Computed values

## Y₆GaTe₅ in C2/m, neutral yttrium vacancy (site 1 of 2), 36-atom cell, μi = μi(pure element)
r2SCAN+SOC results
remark: doubtful: it includes the strain energy of another functional's geometry
defect formation enthalpy ΔHf: 1.52 eV

## Sn₂Ge₃Si₇ in Pm
LDA results
theoretical largest gap near EF: 0.265 eV
theoretical HOMO-LUMO gap: 0.265 eV

## (100) Y₂Al₃Si₂ surface in C2/m, 9.9 Å thick film
HISS results
DOS within ~0.2 eV of EF: 0.446 states/eV per atom

## Fe3CoNi, (11-20) film, about 7 Å thick, with Mn for the outermost Fe
HSE06 results
net magnetization: 2.58 μB per atom